ZnHg3Se2S2 in Pm was studied in Stillinger-Weber (force field), where its Voigt–Reuss–Hill shear modulus equals 23.53 GPa, its Young's modulus (Voigt–Reuss–Hill average) equals 62.87 GPa, its highest Γ-point phonon frequency of the simulation cell equals 395.3 cm-1, its ν_H equals 0.336, its longitudinal wave velocity of the polycrystalline aggregate equals 3.607 km s⁻¹ and its transverse sound velocity v_t of the polycrystalline aggregate equals 1.793 km s⁻¹.